* otherwise uncovered silicon (001) surface with 2×1 periodicity, reaction H* + H* → H2(g) (recombinative desorption) at the two atoms of one dimer (Si-H and Sn-H), lateral cell area of 2.36 nm²: HSE06-D3(BJ)//r²SCAN+rVV10 (remark: r2SCAN+rVV10 missed its lab check on barriers; the surface rearranged as it relaxed) activation energy E_a 1.59 eV, activation energy of the reverse reaction starting from the adsorbed products 0.46 eV
* non-crystalline HfO2 with 6.7 surface OH groups per square nanometer, reaction OH* + PhPO3H2 → C6H6O3P* + H2O (with further changes of bonds; PhPO3H2 = phenylphosphonic acid), slab cell with a surface area of 1.19 nm²: HSE06-D3(BJ)//r²SCAN+rVV10 (remark: r2SCAN+rVV10 missed its lab check on barriers; one patch of a glass that a learned potential made) reaction barrier from the adsorbed state 0.10 eV, TS energy relative to separated reactants -2.15 eV
* H-passivated Si(100)-2×1 with each dimer atom bonded to one H, reaction Si-H* + Mo(PhEt)2 → Si-Mo(PhEt)(PhEt·H)* (Mo(PhEt)2 = bis(ethylbenzene)molybdenum), slab cell with a surface area of 1.18 nm²: r²SCAN+rVV10 (remark: this method missed its lab check on barriers; a lower path may exist; an electron probably moves on adsorption; crowded by its periodic images; the saddle may be that of another motion) reaction barrier from the adsorbed state 1.48 eV
* β-Si3N4(0001) with 6.0 OH and 6.0 NH per nm², reaction OH* + AcOH → OAc* + H2O (AcOH = acetic acid), 1.50 nm² cell: optB88-vdW//r²SCAN+rVV10 (remark: r2SCAN+rVV10 missed its lab check on barriers; the slab has a lower form) reaction barrier from the adsorbed state 1.77 eV, TS energy relative to separated reactants 0.94 eV
* amorphous Al2O3 with 7.2 OH per nm², reaction PH2(tBu) → C4H10P* + H* (by P-H scission, with the H going to the surface's O; PH2(tBu) = (tert-butyl)phosphine), 1.11 nm² cell: rev-vdW-DF2//r²SCAN+rVV10 (remark: r2SCAN+rVV10 missed its lab check on barriers; a lower path may exist; one patch of a glass that a learned potential made; the slab has a lower form) reaction barrier from the adsorbed state 1.70 eV, TS energy relative to separated reactants 0.85 eV
* OH-terminated SiO2(101) (α-cristobalite, single silanols, 4.9 OH nm⁻²), etch step (*CH2)(*O)2SiF + HF(g) → (*CH2)(*O)SiF2 + *OH (HF breaking the Si-O back bond; CH2 in place of one of the site's O neighbours), 1.63 nm² slab model: rev-vdW-DF2//r²SCAN+rVV10 (remark: r2SCAN+rVV10 missed its lab check on barriers) activation energy E_a with respect to the adsorbed reactant state 1.58 eV, barrier height relative to the separated reactants 0.91 eV, backward activation energy E_a,b 0.72 eV
* amorphous Si2N2O slab bearing NH2 (1.7 nm⁻²), OH (3.4 nm⁻²) and NH (3.4 nm⁻²), reaction N-H* + GeCl4 → N-GeCl3* + HCl, slab cell with a surface area of 1.18 nm²: ωB97M-V//r²SCAN+rVV10 (remark: r2SCAN+rVV10 missed its lab check on barriers; includes a surface proton's move; its edge-sharing tetrahedra may be unusually reactive; one patch of a glass that a learned potential made; the slab has a lower form) reaction barrier from the adsorbed state 0.74 eV
* otherwise clean Si(001)-2×1, with its top layer of Ge, reaction BCl* → B* + Cl* (decomposition of an adsorbed fragment; the group's Cl moves to a surface Ge atom that is three or more bonds from its site) bridging neighbouring atoms of two dimers in one row (Ge and Ge), 2.36 nm² cell: r²SCAN+rVV10 (remark: this method missed its lab check on barriers; the surface rearranged as it relaxed) activation energy E_a 1.27 eV, ΔE‡_rev 0.36 eV
* YF3(010), ligand transfer F* + SiHCl(CH3)2 → Cl* + SiHF(CH3)2, which hands Cl to a top Y atom (originally bonded to 8 F), 1.66 nm² cell: RPBE//r²SCAN+rVV10 (remark: r2SCAN+rVV10 missed its lab check on barriers; this method's largest rise lies between other states) energy barrier from the adsorbed state 0.95 eV, TS energy relative to separated reactants 1.27 eV, E_a,rev (from the adsorbed products) 1.07 eV, E_a,overall (largest rise from any state to a later one, incl. desorption) 1.36 eV
* bare TiO2 anatase (101), etch step Cl2(g) → Cl (on 1 O) + Cl (on 1 Ti) (Cl2 breaking its Cl-Cl bond), A = 1.16 nm² per surface cell: ωB97M-V//r²SCAN+rVV10 (remark: not checked against measurements) energy barrier from the adsorbed state 1.08 eV, TS energy relative to separated reactants 0.65 eV, activation barrier in the reverse direction 0.68 eV, E_a,overall (largest rise from any state to a later one) 1.08 eV
* bare (100) face of TiN, reaction [CH3O]* + Ru(dmbd)(CO)3 → [CH3O]Ru(dmbd)(CO)2* + CO (Ru(dmbd)(CO)3 = tricarbonyl(2,3-dimethylbutadiene)ruthenium) at a full inhibitor layer of trimethoxy(propyl)silane (bound by Si(nPr)(OMe)3 → SiC5H13O2* + CH3O*; 1.7 per nm²), slab cell with a surface area of 1.78 nm²: r²SCAN+rVV10 (remark: not checked against measurements; its electronic state is in doubt) reaction barrier from the adsorbed state 2.41 eV
* bare Ge(100) slab with p(2×2) buckled dimer rows, etch step CHF3(g) → CHF2 (on 1 Ge) + F (on 1 Ge) (CHF3 breaking its C-F bond), A = 1.28 nm² per surface cell: HSE06-D3(BJ)//r²SCAN+rVV10 (remark: not checked against measurements) energy barrier from the adsorbed state 1.27 eV, TS energy relative to separated reactants 1.05 eV, activation barrier in the reverse direction 2.18 eV, E_a,overall (largest rise from any state to a later one) 1.27 eV